DFT results

PBEsol on HSE06 geometries predicts that the H interstitial adjacent to a Zn atom occupying an Al lattice site (H_i–Zn_Al) in wurtzite AlN in P63mc (charge +1, spin 1/2, about Cs symmetry, nucleus: Al with 4 N at 1.88 to 1.90 Å, 4.94 Å from the atom with the most spin, mean of 2 alike) (remark: rough, as it's sensitive to the k-mesh; the isotropic part lacks core polarization) has an a_iso(²⁷Al) of -3.40 MHz and a ²⁷Al anisotropic hyperfine constant b (A∥ = a + 2b) of 1.82 MHz.

DD-PBE0 on HSE06 geometries gives a vacancy on the Al sublattice adjacent to a Mg atom occupying an Al lattice site (VAl–MgAl) in θ-Al2O3 in C2/m (charge -1, spin 3/2, on the Al site with 4 O at a mean 1.77 Å and the Al site with 6 O at a mean 1.93 Å, about Cs symmetry, nucleus: Al with 6 O at 1.82 to 1.95 Å, 4.78 Å from the atom with the most spin, mean of 2 alike) (remark: the ground state is unsure; the isotropic part lacks core polarization) an a_iso(²⁷Al) of -13.6 MHz and a ²⁷Al anisotropic hyperfine constant b (A∥ = a + 2b) of 0.55 MHz.